Simulation summary

wurtzite AlN [P6₃mc, hexagonal], Ge_Al-O_N associate, charge -2, atom: Al with 1 O at 1.78 Å and 3 N at 1.88 Å, 1.8 Å from the defect by r²SCAN ΔSCF (remark: such values missed their lab check, which had only other elements) => Al 2p core-electron binding energy shift (ΔCEBE) relative to the pristine lattice -0.41 eV, Al 2p BE shift due to initial-state effects, relative to the perfect lattice -0.48 eV, final-state relaxation contribution to the Al 2p BE shift from the perfect-lattice value 0.07 eV
substitutional phosphorus on an tantalum site in a-Cu₅₀Ta₅₀, mean of the per-site values by r2SCAN (remark: a learned potential made the glass) => P Bader charge -1.29 e, Bader region volume of the P atom 17.5 Å³, P magmom 0 μB, distance from P to its nearest neighbor 2.40 Å
P21/c ZrO₂ with 12.5% of the cations replaced by Sc and 6.25% by W, zero stress, one Zr₂₆Sc₄W₂O₆₄ special quasirandom structure (SQS) by LDA => one third of the trace of the static dielectric tensor at fixed strain 20.3, minimum principal value of the static relative permittivity tensor at fixed strain 16.5, intermediate principal component of the static permittivity tensor (clamped) 21.1, largest principal static relative permittivity ε^S 23.4
a-Si₃N₄ (4.3 F nm⁻², 4.3 NH nm⁻²), etch step (*N)2(*NH)SiF + HF(g) + HF(g) → (*N)(*NH)SiF2 + *NH + HF(g) (HF breaking the Si-N back bond (to *N), with a second HF as the proton's relay), reacting Si: initial d(Si-F) = 1.59 Å, d(Si-N) = 1.69, 1.80, 1.84 Å, 1.80 Å bond broken, 1.16 nm² supercell by HSE06-D3(BJ)//r²SCAN+rVV10 (remark: not checked against measurements; one patch of a glass that a learned potential made; one site of one small amorphous model; the surface is metastable, as it has a lower form) => co-adsorption energy of the two reactant molecules (negative if bound) -1.07 eV, ΔE_rxn (separated reactants → separated products, best site found) -2.18 eV
pristine Cu(110), Zn atom (in C2H5Zn; bonded to C, and to 5 Cu of the surface) of the adsorbed product of the step ZnEt2 → ZnEt* + Et*, at a coverage of 0.93/nm² by r²SCAN+rVV10 (remark: the product may have lower forms) => interatomic distance between bonded Zn and C atoms 1.97 Å, min. Zn-Cu bond length (to surface) 2.45 Å, largest Zn(adsorbate)–Cu(surface) bond distance 2.58 Å, z − z(top heavy atom of the adsorbate-free surface) 1.3 Å
amorphous Ga2O3, O atom (bonded to 3 Ga; 3.42 Å from the defect) at an O vacancy with one H 2.5 Å away (charge -1; as H on metal; the missing O was bonded to 3 Ga; the metals nearest to the vacant site are Ga at 1.1 Å, Ga at 1.6 Å, Ga at 2.5 Å, Ga at 3.1 Å and Ga at 3.4 Å) by HSE06 on r²SCAN geometries (remark: such values missed their lab check; a learned potential made the glass; metals trap two of the electrons) => C_Q (e²qQ/h) of ¹⁷O 6.14 MHz
zinc-blende Si₀.₅Ge₀.₅ [F4̄3m, cubic], Znᵢ defect, quasi-T_d defect in the ordered alloy, charge q = +1, spin state S = 1/2 by HSE06 => N↑ − N↓ summed over all Ge atoms 0.34 electrons, N↑ − N↓ summed over all Si atoms 0.44 electrons, N↑ − N↓ summed over all Zn atoms 0.22 electrons
adsorbed Ni monomer on Pt(111) stretched biaxially by 1.5% by transition-state theory on RPBE with PBEsol's prefactor (remark: not checked against measurements) => single-path hopping rate in the most favorable direction at 25 °C 8.3e+08 s⁻¹, single-path hopping rate in the most favorable direction at 100 °C 4.5e+09 s⁻¹, single-path hopping rate in the most favorable direction at 250 °C 3e+10 s⁻¹, single-path hopping rate in the most favorable direction at 400 °C 8.8e+10 s⁻¹